Formula  Space group  System  Functional  Theoretical energy band gap [eV]
As2In5NP2  R3m, rhombohedral  under 4 GPa  r2SCAN meta-GGA  0.00
Ga2AlAs3 (gallium aluminum arsenide)  I-4m2, tetragonal  under 1.5 GPa  vdW-DF3-opt1  0.84